Computed values

Calculations on HfO₂:Al,Ti (P21/c monoclinic), Al on 12.5% and Ti on 6.25% of cation sites, compensating vacancies on 3.12% of O sites (0 GPa, Hf₂₆Al₄Ti₂O₆₂ quasirandom supercell, single configuration) with r²SCAN (remark: not checked against measurements) yield a shortest edge of the pseudocubic cell of 5.069 Å, a middle edge of the pseudocubic cell of 5.092 Å and a longest edge of the pseudocubic cell of 5.267 Å.
Calculations on C-substituted Pbca Hf₀.₅Zr₀.₅O₂ (antipolar orthorhombic), C/(all cations) = 12.5% (0 GPa, Hf₁₄Zr₁₄C₄O₆₄ quasirandom supercell, single configuration) with r2SCAN+rVV10 (remark: not checked against measurements) yield a shortest edge of the pseudocubic cell of 5.019 Å, a middle edge of the pseudocubic cell of 5.099 Å and a longest edge of the pseudocubic cell of 5.242 Å.
Calculations on HfO₂ + 3.12 at.% Sr (cation basis), orthorhombic Pbca, antipolar, with 1.56% of O sites empty to balance the dopant charge (lattice-matched to the polar phase's (001) plane under -3% biaxial strain, own minimum-energy orientation, cation disorder from a single Hf₃₁SrO₆₃ SQS) with r2SCAN+rVV10 (remark: not checked against measurements) yield a shortest edge of the pseudocubic cell of 4.872 Å, a middle edge of the pseudocubic cell of 5.086 Å and a longest edge of the pseudocubic cell of 5.284 Å.
Calculations on Ca-doped monoclinic Hf₀.₅Zr₀.₅O₂ (P21/c) with Ca on 3.12% of cation sites and charge-compensating vacancies on 1.56% of O sites (lattice-matched to the polar phase's (001) plane under +1% biaxial strain, own minimum-energy orientation, cation disorder from a single Zr₁₆Hf₁₅CaO₆₃ SQS) with LDA (remark: not checked against measurements) yield a shortest edge of the pseudocubic cell of 5.051 Å, a middle edge of the pseudocubic cell of 5.197 Å and a longest edge of the pseudocubic cell of 5.251 Å.
Calculations on Al/Mo co-substituted ZrO₂ (monoclinic, P21/c) with cation fractions of 12.5% and 6.25%, respectively (0 GPa, Zr₂₆Al₄Mo₂O₆₄ quasirandom supercell, single configuration) with GGA-PBEsol (remark: not checked against measurements) yield a shortest edge of the pseudocubic cell of 5.080 Å, a middle edge of the pseudocubic cell of 5.113 Å and a longest edge of the pseudocubic cell of 5.315 Å.
With GGA-PBEsol, we obtain for polar orthorhombic (Pca21) HfO₂ with Ba on 3.12% of the cation sites and compensating vacancies on 1.56% of the O sites (lattice-matched to the polar phase's (111) plane under -3% biaxial strain, own minimum-energy orientation, cation disorder from a single Hf₃₁BaO₆₃ SQS) (remark: not checked against measurements) a shortest edge of the pseudocubic cell of 4.968 Å, a middle edge of the pseudocubic cell of 5.015 Å and a longest edge of the pseudocubic cell of 5.181 Å.
With LDA, we obtain for P42/nmc tetragonal ZrO₂, La on 6.25% of cation sites, compensating O vacancies on 1.56% of O sites (lattice-matched to the polar phase's (111) plane under +2% biaxial strain, own minimum-energy orientation, cation disorder from a single Zr₃₀La₂O₆₃ SQS) (remark: not checked against measurements; the tetragonal cell is distorted, and is tetragonal only on average) a shortest edge of the pseudocubic cell of 5.095 Å, a middle edge of the pseudocubic cell of 5.116 Å and a longest edge of the pseudocubic cell of 5.190 Å.
Calculations on tetragonal (P42/nmc) ZrO2 with Er on 12.5% of the cation sites and compensating vacancies on 3.12% of the O sites (stress-free, one quasi-random Zr28Er4O62 cell) with LDA (remark: not checked against measurements) yield a shortest edge of the pseudocubic cell of 5.063 Å, a middle edge of the pseudocubic cell of 5.067 Å and a longest edge of the pseudocubic cell of 5.084 Å.
Calculations on ZrO₂ + 6.25 at.% Yb (cation basis), orthorhombic Pbca, antipolar, with 1.56% of O sites empty to balance the dopant charge (0 GPa, Zr₃₀Yb₂O₆₃ quasirandom supercell, single configuration) with r2SCAN+rVV10 (remark: not checked against measurements) yield a shortest edge of the pseudocubic cell of 5.045 Å, a middle edge of the pseudocubic cell of 5.108 Å and a longest edge of the pseudocubic cell of 5.267 Å.
Calculations on antipolar o-Hf₀.₅Zr₀.₅O₂ (Pbca) with 12.5% of cation sites occupied by Lu and 12.5% by Nb (0 GPa, Hf₁₂Zr₁₂Lu₄Nb₄O₆₄ quasirandom supercell, single configuration) with LDA (remark: not checked against measurements) yield a shortest edge of the pseudocubic cell of 4.966 Å, a middle edge of the pseudocubic cell of 5.022 Å and a longest edge of the pseudocubic cell of 5.191 Å.
With LDA, we obtain for Pb-doped monoclinic ZrO₂ (P21/c) with Pb on 9.38% of cation sites and charge-compensating vacancies on 4.69% of O sites (0 GPa, Zr₂₉Pb₃O₆₁ quasirandom supercell, single configuration) (remark: not checked against measurements) a shortest edge of the pseudocubic cell of 5.037 Å, a middle edge of the pseudocubic cell of 5.230 Å and a longest edge of the pseudocubic cell of 5.241 Å.
Calculations on Zr-doped t-HfO₂ (P42/nmc, 25% Zr on cation sites) (0 GPa, Hf₂₄Zr₈O₆₄ quasirandom supercell, single configuration) with GGA-PBEsol yield a shortest edge of the pseudocubic cell of 5.051 Å, a middle edge of the pseudocubic cell of 5.051 Å and a longest edge of the pseudocubic cell of 5.170 Å.